Calculated properties

Within r²SCAN, a (100) slab of Sn₂O(CN₂) (tin(II) oxide carbodiimide) [No. 56] (half a plane of N termination above half a plane of C, Sn, half a plane of N and O) is found to have a perpendicular relaxation of the outermost nitrogen atoms away from the slab's central plane of -0.61 Å.